Computed values

Compound	Space group	Theory	Remark	Bulk modulus B [GPa]
rhombohedral Co2NiSc4Zn	R-3m	DFT-PBEsol	-	115
L12 Pt3Zr	Pm-3m	SevenNet-l3i5 (machine-learned potential)	-	221
monoclinic Cd5Hg2STe6	Cm	Stillinger-Weber (force field)	-	45
cubic WZn12	Im-3	PET-OMat-S (machine-learned potential)	-	81
tetragonal Au4Se5Te	I4/m	MACE-MPA-0 (machine-learned potential)	-	83
monoclinic CaK2Se4Zr	P2/m	PET-MAD-S 1.6 (machine-learned potential)	-	39
tetragonal AlCoRuV	P4mm	DFT-r2SCAN	-	214
monoclinic AsBr2F	Cm	r2SCAN+D3(BJ)	-	8
orthorhombic HgMgTe4Zn2	Ama2	PET-OMAD-S+D3(BJ) (machine-learned potential)	-	47
cubic BaGaO3	Pm-3m	DFT-PBEsol	-	140
ScPtAu7	Imm2	SevenNet-0 (machine-learned potential)	-	132
monoclinic AgPd2Sr2	C2/c	DFT-PBEsol	-	58
tetragonal MoZr8	I4/mmm	DFT-PBEsol	-	97
MgRuIrSn	F-43m	DFT-r2SCAN	-	189
Ag7Al	Pmmm	GFN1-xTB (tight binding)	doubtful: it relaxed to a cell whose proportions differ from the given one's by over 8%	102
Y8Fe2InGa5	I4/mmm	DFT-PBEsol	-	71
monoclinic Ag2LiS3SeV	Cm	DFT-r2SCAN	-	19
trigonal Co8GaNiTa2	P3m1	MACE-MPA-0 (machine-learned potential)	-	202
trigonal AlGa2NP2	P3m1	SevenNet-0 (machine-learned potential)	-	84
hexagonal Co6GeNi	P-6m2	DFT (LDA)	-	252
LiSbS	P21/m	vdW-DF2	-	25
tetragonal B2MgNi2	I4/mmm	MACE-MPA-0 (machine-learned potential)	-	170
TiIn7	Fm-3m	HSEsol	-	64
monoclinic InLaSr2Te4	P2/m	PBEsol+D3	-	39